First-principles data

formula & case & theory & d_min(H_molecule–Ru_surface) [Å] & height of the precursor's Hf relative to the undisturbed layer's topmost non-H atom [Å] & Bader charge of the adsorbate [e] \\
\hline
clean Ru(0001) surface & tetrakis(ethylmethylamido)hafnium adsorbed on a full inhibitor layer of pyridine (bound by pyridine → pyridine*; 2.5 per nm²), less one molecule per cell,, lateral cell area: 1.57 nm² & r2SCAN+rVV10 & 2.22 & 2.9 & 0.03 \\